First-principles data

compound & space group & case & functional & remark & result \\
\hline
C10H8N6Se2Zn & Cmce & O on N's site, site 8f at 0 0.1 0.86 & DFT-HSE06 & - & ε(0/+) − E$_v$ 2.25 eV; E$_c$ − ε(0/+) 0.79 eV \\
KNa$_2$P$_3$O$_9$(0 1 0) slab & P$\bar{1}$, #2 & half a plane of O termination above K, half a plane of O and P & DFT-r2SCAN & - & occupied surface-state energy referenced to the valence band top 0.47 eV; directionally averaged tensile surface stress 0.6 N/m \\
LuTa$_7$O$_{19}$ & P$\bar{6}$c2, #188 & neutral tantalum monovacancy, site 12l at 0.03 0.33 0.16, Ta-rich & DFT-r2SCAN & - & formation energy before geometry optimization 20.46 eV; total moment difference (final − initial) 1 μB \\
Rh & Fm$\bar{3}$m, #225 & zirconium–vacancy pair moving on the rhodium sublattice, fcc & DFT-r2SCAN & - & 3D migration barrier 1.92 eV; maximum E$_{saddle}$ among steps that move the dopant 0.94 eV; activation energy of the diffusion coefficient 3.57 eV; energy of vacancy formation 1.81 eV; solute–vacancy pair binding energy (negative = repulsive) 0.16 eV \\
DyZn$_{12}$(1 1 0) slab & I4/mmm, #139 & 2 Zn termination above 2 Zn and DyZn$_2$ & DFT-r2SCAN & - & work function Φ 4.38 eV \\
Sr$_2$SiTe$_2$S$_2$(0 0 1) slab & P2$_1$/m, #11 & Sr termination above Te and 2 S, from the bulk band edges & r²SCAN+rVV10 & - & VBM depth below vacuum 3.59 eV \\
Ni$_2$MnTe$_3$ & P2$_1$/m, #11 & - & r²SCAN+rVV10 & - & area-normalized exfoliation energy 26.0 meV/Å²; exfoliation energy E$_{exf}$ 87 meV per atom; Fermi-level DOS of the isolated layer 0.72 per eV per atom; work function W of the 2D sheet 4.77 eV; net moment μ$_{net}$ of the free-standing layer 2.04 μB per formula unit \\
NiRhP & P4/nmm, #129 & neutral nickel monovacancy, Ni-rich & DFT-r2SCAN & - & energy of formation 0.61 eV \\
Li$_2$GeO$_3$ & Cmc2$_1$, #36 & substitutional neodymium impurity at the lithium site & DFT-HSE06 & further charges may be stable; 4f levels left out & ε(0/2+) − E$_v$ 3.92 eV; E$_c$ − ε(0/2+) 1.75 eV \\
Ag2SnTeSe2 & Cmc21 & Ag vacancy, in the growth that favours it most & r²SCAN+rVV10 with HSE06 band edges & - & E$_{form}$ (E$_F$ at midgap) 0.39 eV \\
CaF$_2$ & Fm$\bar{3}$m, #225 & silicon–vacancy pair moving on the calcium sublattice, fluorite-type, neutral charge state & DFT-HSE06 & - & 3D migration barrier 1.51 eV \\
K2NiF4-type Ca$_2$GeO$_4$ & - & substitutional aluminum impurity at the germanium site & r²SCAN with HSE06 band edges & further charges may be stable & zero-phonon energy for electron capture at a centre of charge 0 4.01 eV; reorganisation energy λ for electron capture by a centre of charge 0 1.18 eV; mean phonon energy E$_{ph}$ for capture of an electron by the 0 charge state 55 meV; lower bound to the Huang-Rhys S factor for electron capture at a centre in charge state 0 21.6; classical electron capture barrier ΔE$_b$ (initial charge 0) 1.69 eV; peak emission energy E$_{em}$ for electron capture at charge 0 (if radiative) 2.83 eV \\
defect zinc blende Si$_3$P$_4$(1 1 0) slab & - & half a plane of SiP$_2$ termination above P, from the bulk band edges & DFT-r2SCAN & - & VBM depth below vacuum 5.57 eV \\
NaYRuH$_6$ & F$\bar{4}$3m, #216 & sodium interstitial, in the growth that favours it most & r²SCAN with HSE06 band edges & - & E$_{form}$ (E$_F$ at midgap) 0.44 eV \\
trirutile MgTa$_2$O$_6$ & - & substitutional aluminum impurity at the magnesium site & r²SCAN with HSE06 band edges & further charges may be stable & ε(0/+) − E$_v$ 3.82 eV; E$_c$ − ε(0/+) 0.58 eV \\
Y2Ru2O7 & Fd-3m & (110) surface, ending in half a plane of O over half a plane of YRu, half a plane of O and YRuO3 & DFT-r2SCAN & - & μ$_{loc}$ (topmost Ru atoms) 1.09 μB \\